First-principles data

* PtAl2 (I4/mmm, No. 139): EAM (force field) (remark: without LO-TO splitting) highest optical phonon frequency at Γ 286 cm⁻¹
* WIr3O8 (Cmmm): MACE-MPA-0 (machine-learned potential) (remark: without LO-TO splitting) highest optical phonon frequency at Γ 645 cm⁻¹
* Pb3SnSeTe3 (P4/mmm): SCAN (remark: without LO-TO splitting) highest optical phonon frequency at Γ 130 cm⁻¹
* L10 PtZn, at 3 gigapascals: CHGNet 0.3.0 (machine-learned potential) (remark: doubtful: it relaxed to a cell whose proportions differ from the given one's by over 8%; without LO-TO splitting) highest optical phonon frequency at Γ 134 cm⁻¹
* LaIn3 (Pm-3m): CHGNet 0.3.0 (machine-learned potential) (remark: without LO-TO splitting) highest optical phonon frequency at Γ 71 cm⁻¹
* TiTaMo2 (Pmmm, No. 47): EAM (force field) (remark: without LO-TO splitting) highest optical phonon frequency at Γ 286 cm⁻¹
* MnFe2CoNi8 (C2/m, No. 12): SevenNet-0 (machine-learned potential) (remark: without LO-TO splitting) highest optical phonon frequency at Γ 290 cm⁻¹
* AgCuAl (P3m1, No. 156), at 3 gigapascals: EAM (force field) (remark: without LO-TO splitting) highest optical phonon frequency at Γ 273 cm⁻¹